Calculated properties

| Compound | Space group | Case | Theory | Remark | Result | experiment |
|---|---|---|---|---|---|---|
| Ni$_{2}$Pt$_{2}$Mn | C2/m | - | r²SCAN+rVV10 | - | density of electronic states g(E) within roughly 0.4 eV on either side of the Fermi level 0.895 states/eV per atom; electron spin polarization in an energy window around E$_{F}$ -38.62 %; largest atomic spin magnetic moment 3.668 Bohr magnetons | - |
| Al$_{2}$In$_{5}$AsSb$_{6}$ | R3m | - | HSE03 | - | volume 32.5 A^3/atom | - |
| Al$_{3}$Ir$_{2}$Mn | P4/mmm | - | HSE | doubtful: it relaxed to a cell whose proportions differ from the given one's by over 8% | net magnetization 0.55 Bohr magnetons per atom | - |
| Sn$_{3}$TiC$_{4}$ | R3m | - | GGA-PBEsol | - | enthalpy of formation 0.57 eV/atom | - |
| TiSiC2 | P63mc | - | LDA | - | calculated band gap 0.97 eV | - |
| Sc2ZrO | P63/mmc | - | vdW-DF3-opt1 | - | volume 16.8 A^3/atom | - |
| AlGaAu$_{2}$Ca | I$\bar{4}$m2 | - | MS0 | - | volume 20.0 A^3/atom | - |
| K2PtC2 | P-3m1 | - | HSE | - | calculated minimum direct band gap 1.700 eV | - |
| Ga$_{2}$InAlSb$_{3}$As | Cm | - | HSE | - | average Sb-site bond length (4 nearest neighbors) 2.698 angstrom | - |
| BaSi$_{2}$ | P4$_{3}$32 | uniaxial strain ε = +1% along [001] | evGW0@r²SCAN | doubtful | calculated band gap 0.30 eV | unstrained BaSi2 (orthorhombic, BaSi2 type, Pnma): band gap 1.3 eV (300 K, indirect; one of two listed values) |
| GaBaCsCl$_{6}$ | P312 | - | GGA-PBEsol | - | lowest zone-center optical phonon frequency (negative if imaginary) -26.29 cm-1; average high-frequency dielectric constant 2.596; direction-averaged n(0) 1.611; birefringence (n$_{e}$ − n$_{o}$) -0.082 | - |
| V$_{2}$O$_{5}$ | P$\bar{1}$ | uniaxial strain ε = -1% along [100] | rVV10 | - | elastic strain energy 0.120 meV atom⁻¹; σ$_{uniaxial}$ (tensile > 0) -0.310 GPa | - |